ωB97X-D3(BJ) predicts that the pre-reaction complex of the gas-phase protolysis Ga(OH)2F + H2O → Ga(OH)3 + HF (in the singlet electronic state) has a ΔS(298 K, 1 bar) relative to separated reactants of -125.5 J/(mol K) and a Hirshfeld charge of the first reactant fragment of -0.25 e.
ωB97X-D3(BJ) predicts that the reactant complex of the gas-phase reaction Hf(CH3)2Cp2 + HOSiH2OSiH2OH → Hf(OSiH2OSiH2OH)(CH3)2Cp + CpH (singlet; path: direct proton transfer from the second OH; second reactant: a molecular model of a pair of neighbouring silanols; surface modeled: silica) has a ΔS(298 K, 1 bar) relative to separated reactants of -193.0 J/(mol K) and a Hirshfeld charge of the first reactant fragment of 0.05 e.
ωB97X-D3(BJ) predicts that the product complex of the gas-phase oxygen transfer Rh(MeCp) + N2O → RhO(MeCp) + N2 (triplet) has a ΔS(298 K, 1 bar) relative to separated reactants of -142.0 J/(mol K), a Rh–N distance for the extra bond between the two reactants of 2.05 Å, a Mayer bond order for the additional inter-reactant Rh-N bond of 0.41, a Hirshfeld charge of the first reactant fragment of 0.29 e and a net unpaired spin population on the atoms from the first reactant of 1.01.
ωB97X-D3(BJ) predicts that the pre-reaction complex of the gas-phase protolysis Al(NH2)Cl2 + NH3 → Al(NH2)2Cl + HCl (in the singlet electronic state) has a ΔS(298 K, 1 bar) relative to separated reactants of -133.7 J/(mol K) and a Hirshfeld charge of the first reactant fragment of -0.33 e.
ωB97X-D3(BJ) gives the product complex of the gas-phase protolysis Hf(N(CH3)2)4 + HI → Hf(N(CH3)2)3I + HN(CH3)2 (singlet) a ΔS(298 K, 1 bar) relative to separated reactants of -165.6 J/(mol K) and a Hirshfeld charge of the first reactant fragment of 0.14 e.
ωB97X-D3(BJ) predicts that the pre-reaction complex of the gas-phase protolysis MoO2(NH2)Br + NH3 → MoO2(NH2)2 + HBr (in the singlet electronic state) has a ΔS(298 K, 1 bar) relative to separated reactants of -145.3 J/(mol K) and a Hirshfeld charge of the first reactant fragment of -0.23 e.
ωB97X-D3(BJ) predicts that the reactant complex of the gas-phase abstraction Cu(P(CH3)3)(acac) + H → Cu(P(CH2)(CH3)2)(acac) + H2 (doublet; acac: acetylacetonate) has a ΔS(298 K, 1 bar) relative to separated reactants of -101.8 J/(mol K), a Cu–H distance for the extra bond between the two reactants of 1.56 Å, a Mayer bond order for the additional inter-reactant Cu-H bond of 0.82, a Hirshfeld charge of the first reactant fragment of 0.21 e and a net unpaired spin population on the atoms from the first reactant of 0.79.
ωB97X-D3(BJ) gives an intermediate in the gas-phase exchange of ligands between MoH(O)2Br and BH3 to give MoH2(O)2 and BH2Br (singlet state, after bond formation but before bond cleavage) a ΔS(298 K, 1 bar) relative to separated reactants of -153.3 J/(mol K), a Mo–B distance for the extra bond between the two reactants of 2.36 Å, a Mayer bond order for the additional inter-reactant Mo-B bond of 0.34, a Mo–H distance for the extra bond between the two reactants of 2.17 Å, a Mayer bond order for the additional inter-reactant Mo-H bond of 0.15 and a Hirshfeld charge of the first reactant fragment of 0.13 e.
ωB97X-D3(BJ) predicts that the reactant complex of the gas-phase protolysis Pt(CH3O)F5 + CH3OH → Pt(CH3O)2F4 + HF (triplet) (remark: a species has a lower, rearranged form) has a ΔS(298 K, 1 bar) relative to separated reactants of -161.0 J/(mol K).
ωB97X-D3(BJ) gives the reactant adduct in the vapor-phase ligand-exchange step Sc(C2H5)2Cl + Zn(C2H5)2 → Sc(C2H5)3 + Zn(C2H5)Cl (in the singlet electronic state) a ΔS(298 K, 1 bar) relative to separated reactants of -207.1 J/(mol K), a Sc–Zn distance for the extra bond between the two reactants of 2.60 Å, a Mayer bond order for the additional inter-reactant Sc-Zn bond of 0.15, a Sc–C distance for the extra bond between the two reactants of 2.68 Å, a Mayer bond order for the additional inter-reactant Sc-C bond of 0.17 and a C–Zn distance for the extra bond between the two reactants of 2.25 Å.
ωB97X-D3(BJ) predicts that the reactant complex of the gas-phase abstraction Sn(N(CH3)2)4 + CH3 → Sn(CH3NCH2)(N(CH3)2)3 + CH4 (2S+1 = 2) has a ΔS(298 K, 1 bar) relative to separated reactants of -95.2 J/(mol K), a Hirshfeld charge of the first reactant fragment of 0.01 e and a net unpaired spin population on the atoms from the first reactant of 0.02.
ωB97X-D3(BJ) gives the reactant complex of the gas-phase oxidative addition Pt(acac)2 + N2H4 → Pt(acac)2(NH2)2 (singlet; acac: acetylacetonate) a ΔS(298 K, 1 bar) relative to separated reactants of -143.1 J/(mol K) and a Hirshfeld charge of the first reactant fragment of -0.20 e.
ωB97X-D3(BJ) predicts that the post-reaction complex of the gas-phase protolysis V(N(CH3)2)4 + N2H4 → V(N(CH3)2)3(NH2NH) + HN(CH3)2 (2S+1 = 2) has a ΔS(298 K, 1 bar) relative to separated reactants of -154.6 J/(mol K), a Hirshfeld charge of the first reactant fragment of -0.08 e and a net unpaired spin population on the atoms from the first reactant of 0.99.
ωB97X-D3(BJ) predicts that the reactant complex of the gas-phase insertion NbH3Cp2 + SiCl2 → NbH2(SiHCl2)Cp2 (in the singlet electronic state) has a ΔS(298 K, 1 bar) relative to separated reactants of -165.9 J/(mol K) and a Hirshfeld charge of the first reactant fragment of 0.30 e.
ωB97X-D3(BJ) predicts that the product-side complex in the gas-phase protolytic ligand exchange PtF5I + HI → PtF4I2 + HF (in the S = 1 spin state) has a ΔS(298 K, 1 bar) relative to separated reactants of -123.1 J/(mol K), a F–H distance for the extra bond between the two reactants of 1.39 Å, a Mayer bond order for the additional inter-reactant F-H bond of 0.20, a F–I distance for the extra bond between the two reactants of 2.59 Å, a Mayer bond order for the additional inter-reactant F-I bond of 0.21 and a r(I–I) for the extra bond between the two reactant fragments of 5.11 Å.
ωB97X-D3(BJ) gives the product complex of the gas-phase protolysis Co(Me-amd)2 + HI → Co(Me-amd)I + HMe-amd (quartet; HMe-amd: N,N'-dimethylacetamidine, Me-amd: N,N'-dimethylacetamidinate) a ΔS(298 K, 1 bar) relative to separated reactants of -139.9 J/(mol K), a Hirshfeld charge of the first reactant fragment of 0.24 e and a net unpaired spin population on the atoms from the first reactant of 2.91.
ωB97X-D3(BJ) predicts that an intermediate of the gas-phase ligand exchange Ti(N(CH3)2)4 + SiH2Cl2 → TiH(N(CH3)2)3 + SiHCl2N(CH3)2 (singlet state, after bond formation but before bond cleavage) has a ΔS(298 K, 1 bar) relative to separated reactants of -205.9 J/(mol K), a Ti–Si distance for the extra bond between the two reactants of 2.88 Å, a Mayer bond order for the additional inter-reactant Ti-Si bond of 0.19 and a Hirshfeld charge of the first reactant fragment of 0.27 e.
ωB97X-D3(BJ) predicts that the HfI4·(CH3)2NNH2 adduct preceding gas-phase protolysis to Hf(CH3N(CH3)NH)I3 and HI (in the singlet electronic state) has a ΔS(298 K, 1 bar) relative to separated reactants of -174.9 J/(mol K) and a Hirshfeld charge of the first reactant fragment of -0.38 e.
ωB97X-D3(BJ) (ωB97X-V for some structures) predicts that the product complex for the gas-phase ligand-exchange reaction WH2Cl4 + SiH4 → WH3Cl3 + SiH3Cl (in the singlet electronic state) has a ΔS(298 K, 1 bar) relative to separated reactants of -107.2 J/(mol K).
ωB97X-D3(BJ) gives the Ti(CH3)Cl3·(CH3)3CNH2 adduct preceding gas-phase protolysis to Ti((CH3)3CNH)Cl3 and CH4 (in the singlet electronic state) a ΔS(298 K, 1 bar) relative to separated reactants of -174.1 J/(mol K) and a Hirshfeld charge of the first reactant fragment of -0.24 e.
ωB97X-D3(BJ) gives the pre-reaction complex of the gas-phase protolysis Ta(CH3O)(CH3)2Cl2 + CH3OH → Ta(CH3O)2(CH3)Cl2 + CH4 (in the singlet electronic state) a ΔS(298 K, 1 bar) relative to separated reactants of -167.2 J/(mol K) and a Hirshfeld charge of the first reactant fragment of -0.21 e.
ωB97X-D3(BJ) predicts that the product complex for the gas-phase ligand-exchange reaction Nb(CH3)Cl4 + Al(CH3)3 → Nb(CH3)2Cl3 + Al(CH3)2Cl (in the singlet electronic state) has a ΔS(298 K, 1 bar) relative to separated reactants of -201.6 J/(mol K), a Cl–Al distance for the extra bond between the two reactants of 2.29 Å, a Mayer bond order for the additional inter-reactant Cl-Al bond of 0.62 and a Hirshfeld charge of the first reactant fragment of 0.07 e.
ωB97X-D3(BJ) predicts that the reactant complex of the gas-phase ligand exchange RuF5 + Al(C2H5)3 → Ru(C2H5)F4 + Al(C2H5)2F (quartet) has a ΔS(298 K, 1 bar) relative to separated reactants of -182.5 J/(mol K), a Ru–C distance for the extra bond between the two reactants of 2.64 Å, a Mayer bond order for the additional inter-reactant Ru-C bond of 0.24, a Ru–H distance for the extra bond between the two reactants of 1.97 Å, a Mayer bond order for the additional inter-reactant Ru-H bond of 0.20 and a F–Al distance for the extra bond between the two reactants of 1.91 Å.
ωB97X-D3(BJ) predicts that an intermediate in the gas-phase exchange of ligands between RhF6 and Al(C2H5)3 to give Rh(C2H5)F5 and Al(C2H5)2F (quartet, whose only reacting bonds are the old Rh-F and the new Al-F, off the path) has a ΔS(298 K, 1 bar) relative to separated reactants of -142.3 J/(mol K), a F–Al distance for the extra bond between the two reactants of 1.84 Å, a Mayer bond order for the additional inter-reactant F-Al bond of 0.57, a Hirshfeld charge of the first reactant fragment of -0.61 e and a net unpaired spin population on the atoms from the first reactant of 1.05.
ωB97X-D3(BJ) predicts that the pre-reaction complex of the gas-phase reaction Si(OCH3)3(CH2CH2CH3) + SiCl(OSiH3)3 → SiCl(OCH3)2(CH2CH2CH3) + Si(OCH3)(OSiH3)3 (singlet; second reactant: a molecular model of a chloride; surface modeled: silica) has a ΔS(298 K, 1 bar) relative to separated reactants of -207.7 J/(mol K) and a Hirshfeld charge of the first reactant fragment of 0.10 e.
ωB97X-D3(BJ) predicts that the reactant complex of the gas-phase oxidative addition Cu(acac) + CH3CH2I → Cu(C2H5)(acac)I (singlet; acac: acetylacetonate) has a ΔS(298 K, 1 bar) relative to separated reactants of -152.1 J/(mol K) and a Hirshfeld charge of the first reactant fragment of -0.17 e.
ωB97X-D3(BJ) gives the reactant complex of the gas-phase protolysis InCl3 + HBr → InBrCl2 + HCl (singlet) a ΔS(298 K, 1 bar) relative to separated reactants of -112.2 J/(mol K) and a Hirshfeld charge of the first reactant fragment of -0.24 e.
ωB97X-D3(BJ) gives the reactant complex of the gas-phase silylation Cu(acac)2 + SiHCl3 → Cu(SiCl3)(acac) + Hacac (doublet; Hacac: acetylacetone (enol), acac: acetylacetonate) a ΔS(298 K, 1 bar) relative to separated reactants of -152.3 J/(mol K), a Hirshfeld charge of the first reactant fragment of -0.01 e and a net unpaired spin population on the atoms from the first reactant of 1.01.
ωB97X-D3(BJ) gives the pre-reaction complex of the gas-phase protolysis InCl3 + CH3CH2OH → In(CH3CH2O)Cl2 + HCl (in the singlet electronic state) a ΔS(298 K, 1 bar) relative to separated reactants of -149.6 J/(mol K) and a Hirshfeld charge of the first reactant fragment of -0.25 e.
ωB97X-D3(BJ) predicts that the pre-reactive complex for the oxidative addition reaction PtCl2(CO) + H2S → PtH(SH)Cl2(CO) in the gas phase (in the singlet electronic state) has a ΔS(298 K, 1 bar) relative to separated reactants of -147.2 J/(mol K) and a Hirshfeld charge of the first reactant fragment of -0.30 e.
ωB97X-D3(BJ) predicts that the product complex of the gas-phase protolysis Al(CH3CH(CH3)O)(CH3)2 + HBr → Al(CH3)2Br + CH3CH(CH3)OH (in the singlet electronic state) has a ΔS(298 K, 1 bar) relative to separated reactants of -156.1 J/(mol K) and a Hirshfeld charge of the first reactant fragment of 0.08 e.
ωB97X-D3(BJ) gives the reactant complex of the gas-phase ligand exchange NiCp(NO) + AlH3 → NiH(NO) + AlH2Cp (in the singlet electronic state) (remark: spin-contaminated) a ΔS(298 K, 1 bar) relative to separated reactants of -124.9 J/(mol K), a Ni–Al distance for the extra bond between the two reactants of 2.85 Å, a Mayer bond order for the additional inter-reactant Ni-Al bond of 0.13, a Hirshfeld charge of the first reactant fragment of 0.21 e and an unsigned net spin population on reactant 1's atoms of 0.03.